Calculated properties

| Formula | Case | Theory | Remark | Result |
|---|---|---|---|---|
| short-circuited TiN(111)/Hf₀.₅Zr₀.₅O₂(001)/TiN(111) capacitor with a polar Pca2_1 film and Ti-terminated electrodes | 8-cation-layer single-domain film, chemically ordered alloy, rock-salt TiN electrodes strained to match it, abrupt interfaces, polarization relative to cubic fluorite, O-enriched top interface (1/2 atom added per outermost cation), polarized toward the bottom electrode | spin-polarized r2SCAN+rVV10 on geometries relaxed without spin | the same calculation in HSE06 missed its lab check; the film became distorted at an interface | Φ_n (P pointing away from the interface) 0.74 eV; electron Schottky barrier height with polarization pointing toward the interface 0.37 eV |
| 4H-SiC(0001) slab whose top Si atoms each carry one OH | ordered monolayer of the aminosilane C12H29NSi (O-H* + R-SiMe2(NMe2) → O-SiMe2R* + HNMe2, R = octyl), areal density 3.05 nm⁻², 1-molecule supercell | r2SCAN+rVV10 on rev-vdW-DF2 geometries | this kind of calculation missed its lab check; on the hexagonally stacked one of this polytype's two terraces; such changes were mostly too negative; the uncoated slab has two close forms, which differ in work function | vacuum level shift ΔE_vac on coating, excluding band bending -0.05 eV |
| SiO₂(101) (α-cristobalite, 4.9 single silanols/nm²) | band of the O-H stretch of hydrogen-bonded OH bonded to In and Si (one mode per cell) at the reacting site after the step In-O-H* + HfCl4 → In-O-HfCl3* + HCl (earlier: InMe3 binds at O-H and loses Me as CH4, then H2O replaces the grafted group's Me with OH, releasing CH4 (twice)), in-plane cell area of 1.6 nm² | r2SCAN+rVV10 | not checked against measurements; the product may have lower forms | infrared intensity per cell for polarization perpendicular to the surface 73 km/mol |
| an S vacancy with added H near the interface of amorphous HfO2 on monolayer MoS2 | 1.5 Å into the monolayer MoS2 from interface 1 | r2SCAN+rVV10 | one site in one model; the passivant doesn't stay bonded at the defect; its depth differs with its charge; not checked against measurements | E_bind (free H atom reference, >0 = bound), E_F = E_VBM of single-layer MoS₂ 4.50 eV; energy released on binding a free H atom, Fermi level at the middle of the monolayer MoS₂ band gap 3.64 eV |
| a Ga dangling bond (backed by two As and one O) with added NH2 near the interface of Al2O3 on cation-terminated In0.5Ga0.5As(001) | 0.3 Å into the In0.5Ga0.5As from interface 2, the lower cation-terminated (001) face of In0.5Ga0.5As against Al2O3 | HSE06 hybrid DFT | one site in one model; the site was built around H, so may be tight; a lower structure may be missing; the passivant also bonds to other atoms; not checked against measurements | ΔE of passivation with N₂ and H₂ molecular references at E_F = E_midgap(In₀.₅Ga₀.₅As), negative = exothermic -0.95 eV; reaction energy for defect + NH₃ → passivated defect + 1/2 H₂ (negative if exothermic), Fermi level at midgap of In₀.₅Ga₀.₅As 0.17 eV |
| clean (110) surface of GaAs | C atom (bonded to H, O and 2 C) of intact adsorbed iPrOH, at a coverage of 0.74/nm² | HSE06 ΔSCF on r2SCAN+rVV10 geometries | not checked against measurements | ΔE_B(C 1s) relative to C(H, O, 2 C) in gaseous iPrOH -0.24 eV |
| one additional H atom incorporated in an amorphous W₄N matrix | single-cell value, strongest binding site, W neighbor distances 1.88/1.94/1.96 Å, w/o ZPE | PBEsol on rescaled r2SCAN geometries | not checked against measurements; a learned potential made the glass | absorption energy per atom at the most stable site relative to H₂ gas -0.45 eV |
| pyridine adsorbed on Si(111), with one F on each top Si atom | molecular adsorption, coverage 0.87 nm⁻² | ωB97M-V//r2SCAN+rVV10 | not checked against measurements; an idealized termination | E_slab+ads − E_slab − E_ads,free -0.44 eV |